Computed values

DFT (PBEsol) gives the (110) surface of Ti5WMn4 (space group P4/mmm) (4.2 Å film) an electron work function of 4.1 eV.
r2SCAN+D3(BJ) predicts that a (101)-oriented surface of Ag4 Ca5 Pd1 (space group #123) (film 14.1 angstroms in thickness) has an electron work function of 3.2 eV.
r2SCAN meta-GGA gives a (100) surface slab of Sn2 Y1 Zn1 (thickness ≈ 9 Å, Si substituted for the outermost Sn) an electron work function of 3.9 eV.
DFT (PBEsol) gives a (11$\bar{2}$0)-oriented surface of Co3 Ni1 Pd1 (space group #160) (film 5.1 angstroms in thickness) an electron work function of 4.6 eV.
r2SCAN meta-GGA predicts that a (100)-oriented surface of Au1 Ba1 Ni1 Sn2 (space group #129) (film 7.0 angstroms in thickness) has an electron work function of 3.5 eV.
DFT (PBEsol) predicts that a (0001) surface slab of Ti3 W4 (thickness ≈ 13 Å, indexed as {111} in the underlying cubic cell, Re substituted for the outermost W) has an electron work function of 4.8 eV.
BEEF-vdW gives a (010)-oriented surface of Ag1 Au1 Ni2 Sn4 (space group #12) (film 6.1 angstroms in thickness) an electron work function of 4.4 eV.
r2SCAN meta-GGA gives a (110)-oriented surface of Au1 Ca2 Pt1 (space group #123) (film 5.0 angstroms in thickness) an electron work function of 2.7 eV.
DFT (PBEsol) gives a (101)-oriented surface of Ga6 La1 (space group #125) (film 7.1 angstroms in thickness) an electron work function of 4.2 eV.
HISS predicts that a (10$\bar{1}$1) surface slab of Al1 P3 (thickness ≈ 10 Å, Ge substituted for the outermost Al) (remark: doubtful: this k-mesh is coarse for a metal) has an electron work function of 4.6 eV.
mBEEF predicts that a (100)-oriented surface of Fe1 Ir2 W1 (space group #139) (film 7.7 angstroms in thickness) (remark: doubtful) has an electron work function of 5.1 eV.
r2SCAN meta-GGA gives a (110) film of Mg2AuAg (about 9 Å thick, with Cd for the outermost Ag) (remark: doubtful: the k-mesh, or the interpolation on it, may be too coarse) an electron work function of 4.2 eV.
HSE03 gives a (311)-oriented surface of Ag3 Pt1 (space group #221) (film 7.3 angstroms in thickness) an electron work function of 4.5 eV.
r2SCAN+SOC predicts that a (10$\bar{1}$1)-oriented surface of Ca4 Pt3 (space group #166) (film 8.3 angstroms in thickness) has an electron work function of 2.4 eV.
DFT (PBEsol) predicts that a (001) surface slab of Al1 Cu2 (t$_{film}$ ≈ 8 Å, surface ∥ parent {0001}_hex, Ti replacing the outermost Al) has an electron work function of 4.6 eV.
MVS gives a (110) surface slab of In1 Pt1 Y2 (thickness t ≈ 10 Å (ordered-cell indices), Cd substitution at the outermost In sites) an electron work function of 3.4 eV.
DFT-LDA predicts that a (100)-oriented surface of ordered Zr$_{0.75}$Ti$_{0.25}$N (space group #139) (film 6.7 angstroms in thickness) has an electron work function of 2.8 eV.
r2SCAN+rVV10 predicts that a (10$\bar{1}$0)-oriented surface of Al3 Sc2 Zn1 (space group #194) (film 4.6 angstroms in thickness) has an electron work function of 3.7 eV.
HISS gives a (11$\bar{2}$0)-oriented surface of Al6 Co1 Cu3 (space group #156) (film 8.1 angstroms in thickness) an electron work function of 4.7 eV.
DFT (PBEsol) predicts that a (101)-oriented surface of Ga2 Ni2 Sr1 (space group #139) (film 11.5 angstroms in thickness) has an electron work function of 4.2 eV.
r2SCAN meta-GGA predicts that a (010)-oriented surface of N5 O1 Zr6 (space group #12) (film 14.5 angstroms in thickness) has an electron work function of 3.5 eV.
r2SCAN+rVV10 gives a (10$\bar{1}$0)-oriented surface of Al3 Cr1 Ge2 La3 (space group #189) (film 18.6 angstroms in thickness) an electron work function of 2.7 eV.
HSE12s gives a (100)-oriented surface of Cr4 Ru1 (space group #87) (film 12.8 angstroms in thickness) an electron work function of 4.3 eV.
HSE06 hybrid DFT gives a (010)-oriented surface of Ag3 Ga2 Zn3 (space group #12) (film 8.5 angstroms in thickness) an electron work function of 4.1 eV.